Crystal  Symmetry  Functional  Interlayer sliding barrier [meV/Å²]  Interlayer sliding barrier (at the harder gap if there are two) [meV/Å²]
InAsTe3  P21/m  r²SCAN+rVV10  2.24  2.24
BSCl  #62  optB86b-vdW  3.68  3.68
TaNi2Te2  #62  r²SCAN+rVV10  1.41  1.41
molybdenite (MoS2)  #194  vdW-DF-cx  2.78  2.78
Bi2Se3  #186  vdW-DF3-opt2  2.25  2.25
CoO2  P-31m  r²SCAN+U+rVV10  4.20  4.20
CuGa2(SeO3)4  P21/c  r²SCAN+U+rVV10  6.90  6.90
Cs2Au  #194  r²SCAN+rVV10  0.20  0.20